DFT results

compound	symmetry	system	theory	E_vac − EF [eV]
rhombohedral Ru4Ir	R-3m	(10-11) facet, film 4.6 angstroms in thickness	DFT-LDA	5.13